* BaAl2Te4 (P4/nbm), (101) surface, 13.1 Å film: HSE06 average nearest-neighbor distance ⟨d$_{NN}$⟩ 2.706 Å, film thickness (nucleus to nucleus) 12.37 Å, separation of the closest pair of atoms 2.441 Å
* AuPtScMg(110) (F-43m), 4.6 Å thick layer: r²SCAN average nearest-neighbor distance ⟨d$_{NN}$⟩ 2.661 Å, film thickness (nucleus to nucleus) 2.503 Å, separation of the closest pair of atoms 2.589 Å
* YScPd4Sn2 (R-3m), (11-20) surface, 9.3 Å film: r²SCAN average nearest-neighbor distance ⟨d$_{NN}$⟩ 2.754 Å, film thickness (nucleus to nucleus) 7.474 Å, separation of the closest pair of atoms 2.671 Å
* ThNiSi (I41md), (110) surface, 5.7 Å film: r²SCAN average nearest-neighbor distance ⟨d$_{NN}$⟩ 2.451 Å, film thickness (nucleus to nucleus) 4.177 Å, separation of the closest pair of atoms 2.238 Å
* Ga$_{2}$AuSc$_{3}$(110) (P4/mmm), 4.8 Å thick layer: r²SCAN average nearest-neighbor distance ⟨d$_{NN}$⟩ 2.798 Å, film thickness (nucleus to nucleus) 2.640 Å, separation of the closest pair of atoms 2.749 Å
* VNiGa (I4mm), (110) surface, 7.5 Å film: r²SCAN average nearest-neighbor distance ⟨d$_{NN}$⟩ 2.395 Å, film thickness (nucleus to nucleus) 6.124 Å, separation of the closest pair of atoms 2.343 Å
* CuPt-ordered InP$_{0.5}$As$_{0.5}$(11-20), 8.5 Å thick layer: r²SCAN average nearest-neighbor distance ⟨d$_{NN}$⟩ 2.556 Å, film thickness (nucleus to nucleus) 7.074 Å, separation of the closest pair of atoms 2.522 Å
* MoTa$_{7}$(100) (I4/mmm), 4.6 Å thick layer: r²SCAN average nearest-neighbor distance ⟨d$_{NN}$⟩ 2.654 Å, film thickness (nucleus to nucleus) 2.402 Å, separation of the closest pair of atoms 2.578 Å
* Sr4ZnIn3 (P4/mmm), (110) surface, 11.1 Å film: r²SCAN average nearest-neighbor distance ⟨d$_{NN}$⟩ 3.355 Å, film thickness (nucleus to nucleus) 8.972 Å, separation of the closest pair of atoms 3.209 Å
* Bi$_{2}$Pb$_{2}$S$_{5}$ (P-3m1), free-standing 2D crystal, 1 ML: r2SCAN+rVV10 average nearest-neighbor distance ⟨d$_{NN}$⟩ 2.852 Å, distance between the outermost atomic planes 13.56 Å, a 4.082 Å
* LuPo(110) (Fm-3m), 6.5 Å thick layer: r²SCAN average nearest-neighbor distance ⟨d$_{NN}$⟩ 3.043 Å, film thickness (nucleus to nucleus) 4.601 Å, separation of the closest pair of atoms 2.971 Å
* scheelite-type ZnSrF$_{4}$(001), 8.7 Å thick layer: HSE06 average nearest-neighbor distance ⟨d$_{NN}$⟩ 2.011 Å, film thickness (nucleus to nucleus) 7.732 Å, separation of the closest pair of atoms 1.902 Å